Calculated properties

Compound  Symmetry  Case  Functional  Result
ordered Hg₀.₅Cd₀.₅Te₀.₅Se₀.₅  No. 160  -  r²SCAN+rVV10  shear modulus G 13 GPa; elastic modulus (E) 37 GPa
Mg₁₃Pt₂  No. 2  compare: mixture  RPBE  volume calculated with the RPBE functional 22.28 Å3/atom; RPBE formation energy -0.273 eV/atom
ordered In₀.₅Al₀.₅P  No. 115  Cr_In  the study of a defect (r²SCAN, against HSE06's band edges)  E_f(defect) at E_F = (E_V + E_C)/2 for the most favorable chemical potentials 1.49 eV
In₃₁HfTe₁₆S₃₂ (100) surface  No. 1  -  r²SCAN+rVV10  specific surface energy 0.49 J/m^2
6R-CaGe2  R-3m  (10-11) surface  r²SCAN+rVV10  specific surface energy 1.03 J/m^2
In2GeTe  I-42d  (110) surface  r²SCAN+rVV10  electron affinity (semilocal DFT) 4.39 eV; ionisation potential from a semi-local functional 4.78 eV
BaCa2Zn  P4mm  -  DFT-r2SCAN  average volume per atom 38.1 Å3/atom
Rb₂Te₅  No. 12  -  r²SCAN+rVV10  B_0 18 GPa
CsGaO₂  No. 122  -  DFT-r2SCAN  heat of formation -1.97 eV/atom
Sc4BiSe2  Cmcm  (131) surface  DFT-r2SCAN  specific surface energy 0.78 J/m^2
Li₂Sr₂Nb₃O₁₀  No. 139  -  r²SCAN+rVV10  B_0 129 GPa
LiAlSe2  Pna21  (010) surface, atoms: as cut  r²SCAN+rVV10  ionisation potential from a semi-local functional 5.95 eV; electron affinity (semilocal DFT) 2.14 eV